DFT results

Calculations on tetragonal Cr2CoIr9 (space group P4/mmm) with r2SCAN yield a plasma frequency ωp of 6.31 eV, a root-mean-square Fermi velocity of 4.98 ×10⁵ m/s, a product of electrical resistivity ρ and carrier mean free path λ of 6.80 ×10⁻¹⁶ Ω m², a minimum unscreened plasma frequency of 5.53 eV, a largest principal plasma frequency of 6.66 eV and a ρ0λ along the best axis of 6.07 ×10⁻¹⁶ Ω m².
Calculations on orthorhombic TaCoNi2 (space group Pmmn) with r2SCAN yield a plasma frequency ωp of 2.59 eV, a root-mean-square Fermi velocity of 2.89 ×10⁵ m/s, a product of electrical resistivity ρ and carrier mean free path λ of 22.6 ×10⁻¹⁶ Ω m², a minimum unscreened plasma frequency of 2.53 eV, a largest principal plasma frequency of 2.66 eV and a ρ0λ along the best axis of 22.3 ×10⁻¹⁶ Ω m².
With r2SCAN, we obtain for YGaSn2 (space group I4/mmm) a plasma frequency ωp of 5.44 eV, a root-mean-square Fermi velocity of 9.13 ×10⁵ m/s, a product of electrical resistivity ρ and carrier mean free path λ of 16.1 ×10⁻¹⁶ Ω m², a minimum unscreened plasma frequency of 4.72 eV, a largest principal plasma frequency of 5.76 eV and a ρ0λ along the best axis of 15.0 ×10⁻¹⁶ Ω m².
With r2SCAN, we obtain for orthorhombic Sc6Co2Ge (space group Immm) a plasma frequency ωp of 1.51 eV, a root-mean-square Fermi velocity of 1.98 ×10⁵ m/s, a product of electrical resistivity ρ and carrier mean free path λ of 46.0 ×10⁻¹⁶ Ω m², a minimum unscreened plasma frequency of 1.09 eV, a largest principal plasma frequency of 1.73 eV and a ρ0λ along the best axis of 37.3 ×10⁻¹⁶ Ω m².
Calculations on tetragonal Y2Ni4CuGa3 (space group P-4m2) with r2SCAN yield a plasma frequency ωp of 4.19 eV, a root-mean-square Fermi velocity of 4.19 ×10⁵ m/s, a product of electrical resistivity ρ and carrier mean free path λ of 12.9 ×10⁻¹⁶ Ω m², a minimum unscreened plasma frequency of 3.30 eV, a largest principal plasma frequency of 4.58 eV and a ρ0λ along the best axis of 10.5 ×10⁻¹⁶ Ω m².
Calculations on orthorhombic MgGaAl4 (space group Cmmm) with r2SCAN yield a plasma frequency ωp of 9.65 eV, a root-mean-square Fermi velocity of 13.1 ×10⁵ m/s, a product of electrical resistivity ρ and carrier mean free path λ of 7.24 ×10⁻¹⁶ Ω m², a minimum unscreened plasma frequency of 9.05 eV, a largest principal plasma frequency of 10.07 eV and a ρ0λ along the best axis of 6.85 ×10⁻¹⁶ Ω m².
With r2SCAN, we obtain for trigonal LaEuPd2As2 (space group P-3m1) a plasma frequency ωp of 2.34 eV, a root-mean-square Fermi velocity of 2.78 ×10⁵ m/s, a product of electrical resistivity ρ and carrier mean free path λ of 29.6 ×10⁻¹⁶ Ω m², a minimum unscreened plasma frequency of 0.75 eV, a largest principal plasma frequency of 2.82 eV and a ρ0λ along the best axis of 20.3 ×10⁻¹⁶ Ω m².
Calculations on monoclinic As3Se4 (space group C2/m) with r2SCAN+rVV10 yield a plasma frequency ωp of 3.09 eV, a root-mean-square Fermi velocity of 6.08 ×10⁵ m/s, a product of electrical resistivity ρ and carrier mean free path λ of 33.8 ×10⁻¹⁶ Ω m², a minimum unscreened plasma frequency of 1.64 eV, a largest principal plasma frequency of 4.04 eV and a ρ0λ along the best axis of 20.7 ×10⁻¹⁶ Ω m².